Computed values

We ran r²SCAN + Landauer transport on the fcc Cu(111) / bcc Mo(110) junction (mean of 3 small samples, listed from the bottom up, matched at 10:8 surface cells, strained by up to 0.9%, each crystal's close-packed rows turned from the last one's by 6°, with about 50% of the atoms exchanged at random between the two interfacial planes) (remark: this method missed its lab check on sharp joins of pure metals; the mixing is imposed, and needn't be stable) and found that its area-specific resistance is 1.34 fΩ m².

We ran LAK + Landauer transport on an N-terminated rock-salt TiN(111) barrier layer of 3 atomic planes between fcc Cu(111) leads (stack listed bottom to top, 13:9:13 surface unit cells, maximum strain 1%, twist between close-packed rows of successive crystals 14° then 14°, leads aligned) (remark: the same calculation in r2SCAN missed its lab check on sharp joins of pure metals; an idealized interface) and found that its area-specific resistance is 2.37 fΩ m², its average electron reflection coefficient is 72.5 % and its Landauer conductance per unit area is 0.3064 ×10¹⁵ S/m².